DFT results

PBEsol gives Ag1 I5 Li4 (R3m) a bulk modulus of 18 GPa.

MACE-MPA-0 (machine-learned potential) predicts that N3 Nb1 Ti1 Zr1 (P3m1) has a bulk modulus of 269 GPa.

PBEsol predicts that Hg1 Mg1 Te4 Zn2 (P3m1) has a bulk modulus of 43 GPa.

PET-OMAD-S (machine-learned potential) gives ZnGa2SnN4 (I-4) a bulk modulus of 161 GPa.